First-principles data

LaNRu2Si2 in I4/mmm by r2SCAN meta-GGA => La-site V_zz -11.9 ×10²¹ V/m², lanthanum electric field gradient (EFG) asymmetry parameter 0.00, magnitude of C_Q(La) 59.4 MHz, frequency of the uppermost La NQR line 12.7 MHz, Ru-site V_zz 12.6 ×10²¹ V/m², ruthenium electric field gradient (EFG) asymmetry parameter 0.00